Calculated properties

Within GGA-PBEsol, MgHfTiO5 (space group Amm2) is found to have a frequency of the lowest Γ-point optical mode (negative values denote imaginary frequencies) of 82.52 cm^-1.
Within LDA, RhCo3Ni4Al8 (space group P4/mmm) (+1.2% uniaxial strain along [001]) is found to have an average Poisson strain of -0.502 %.
Within Tersoff (force field), SiO2 (space group Ima2) (-0.75% uniaxial strain along [100]) is found to have an elastic strain energy of 0.134 meV per atom and a uniaxial tensile stress (negative in compression) of -0.291 GPa.
Within LDA, cubic copper chromite (remark: doubtful) is found to have a D(E) averaged from about 0.4 eV below to about 0.4 eV above EF of 0.525 states/eV per atom and a degree of spin polarisation around EF of 95.97 %.